Computed values

Within r2SCAN+U, NiMoO4 in C2/m (remark: the magnetic order is undecided) is found to have a net moment of 0.33 μB/atom.
hexagonal ClTl in P63/mmc was studied in DFT (r2SCAN), where its net moment equals 0.00 μB/atom.
Ca3TlN in Pm-3m was studied in DFT (r2SCAN), where its net moment equals 0.00 μB/atom.
orthorhombic AgSe2Y in P212121 was studied in r2SCAN+rVV10, where its net moment equals 0.00 μB/atom.